Calculated properties

A sheet of Pb4I7Br was studied in PET-OMat-S (machine-learned potential) (remark: doubtful: the cell and its end members may not have kept one structure), where its mixing energy relative to isostructural PbI₂ and PbBr₂ sheets equals 0.903 meV atom⁻¹.